First-principles data

[r2SCAN] hafnium-doped GaAs (F-43m) with a dopant concentration of 6.9×10²⁰ atoms/cm³ (3.12% of the gallium replaced), periodic charge-neutral doping, pristine r2SCAN lattice constants, SOC not included (remark: the same calculation in HSE06 missed its lab check; the band is ill-defined, so it's taken as rigid; the sampled k-points may miss some valleys; dopant states pin the Fermi level, so the carrier count is an estimate): Fermi level above the valence band edge = 1.445 eV, rise of the absorption edge = 0.542 eV
[TASK on r²SCAN geometries] germanium-doped BP (F-43m) with a dopant concentration of 6.7×10²⁰ atoms/cm³ (1.56% of the boron replaced), periodic charge-neutral doping, pristine r2SCAN lattice constants, SOC not included (remark: the same calculation in HSE06 missed its lab check): Fermi level above the valence band edge = 1.601 eV, optical effective mass of the electrons = 0.350 m_e, unscreened plasma energy = 1.62 eV
[LAK on r²SCAN geometries] MgZnO₂ (Pmc2₁) with 3.12% Ga on the Zn site, 6.6×10²⁰ Ga atoms/cm³, ordered alloy, periodic dopants in charge state q = 0, undoped lattice parameters from r2SCAN, w/o SOC (remark: the same calculation in HSE06 missed its lab check): Fermi level above the valence band edge = 3.537 eV, rise of the absorption edge = 0.689 eV, optical effective mass of the electrons = 0.440 m_e, unscreened plasma energy = 1.44 eV
[r2SCAN] anatase TiO2 (I41/amd) with Sb on 1.56% of the Ti sites (4.6×10²⁰ cm⁻³), periodic array of neutral dopants, at the undoped r2SCAN lattice, no spin-orbit coupling (remark: the same calculation in HSE06 missed its lab check): Fermi level above the valence band edge = 2.810 eV, optical effective mass of the electrons = 0.788 m_e, unscreened plasma energy = 0.894 eV